[r2SCAN+rVV10] CoSi2(111) (bare, Si-Co-Si termination), Cl atom (in Cl3Ti; bonded to Ti, and to Si of the surface; one of 2 alike) of reacted TiCl4 (split into Cl3Ti (on Co and Si) and Cl (on Co and Si)), coverage 0.91 × 10¹⁴ cm⁻² (remark: other products may be lower): internuclear distance of the chlorine-titanium bond = 2.51 Å, adsorbate–substrate bond distance d(Cl–Si) = 2.22 Å, height h above the top non-H atom of the adsorbate-free slab = 2.2 Å
[r2SCAN+rVV10] InGaZnO4 (amorphous, bare surface), Cl atom (bonded to Ti, and to In of the surface) of intact adsorbed TiCl4, coverage 0.86 × 10¹⁴ cm⁻² (remark: one small patch, and a learned potential made the glass): internuclear distance of the chlorine-titanium bond = 2.54 Å, adsorbate–substrate bond distance d(Cl–In) = 2.54 Å, height h above the top non-H atom of the adsorbate-free slab = 0.4 Å
[r2SCAN+rVV10] TiN(111) with a mixed O/OH termination (O:OH = 2:1) filling all sites of the next N layer, Cl atom (bonded to Ti of the surface) of adsorbed atomic Cl, coverage 1.08 × 10¹⁴ cm⁻² (remark: an idealized termination; a bond of the surface opens): adsorbate–substrate bond distance d(Cl–Ti) = 2.22 Å, height h above the top non-H atom of the adsorbate-free slab = 2.8 Å